Ca3SiH2 [Cmcm] by hybrid DFT (HSE06) → computed smallest direct gap 0.81 eV, computed band gap in the presence of spin-orbit coupling 0.81 eV
Ta2PtSe6 [C2/m] by r2SCAN+rVV10 → ⟨q_Bader⟩(Pt) 0.19 e, ⟨q_Bader⟩(Ta) 1.69 e, ⟨q_Bader⟩(Se) -0.60 e
SmAgAs2 [Pnma] by DFT (r2SCAN) → absorptive part of the interband relative permittivity at 0.5 eV 15, absorptive part of the interband relative permittivity at 0.75 eV 11, absorptive part of the interband relative permittivity at 1 eV 12, absorptive part of the interband relative permittivity at 1.25 eV 16, absorptive part of the interband relative permittivity at 1.5 eV 19, absorptive part of the interband relative permittivity at 2 eV 18
LaPdSn2 [P21/m] by DFT (r2SCAN) → bare plasma frequency ωpl 3.95 eV, √⟨v_F²⟩ 6.15 ×10⁵ m/s, ρ0λ product 20.8 ×10⁻¹⁶ Ω m², ωp,min 2.90 eV, maximum Drude plasma frequency 4.43 eV, ρ × λ (best axis) 17.2 ×10⁻¹⁶ Ω m²
Ti4Ni3 [R-3] by DFT (r2SCAN) → average Bader volume per Ti atom 11.2 Å^3, average Bader volume per Ni atom 17.3 Å^3
La3CoSn3 [C2/m], 119Sn Mössbauer effect by DFT (r2SCAN) → average isomer shift relative to CaSnO3 or SnO2 1.90 mm/s
TlIn2VCl6 [P21/c] by r2SCAN+U+rVV10 → magnitude of the V spin magnetic moment with spin-orbit coupling 1.79 μ_B
Sc2CuSi3 [Fmmm] by DFT (r2SCAN) → reflectance at a wavelength of 450 nm 48 %, reflectance at a wavelength of 550 nm 54 %, reflectance at a wavelength of 633 nm 56 %, reflectance at a wavelength of 650 nm 55 %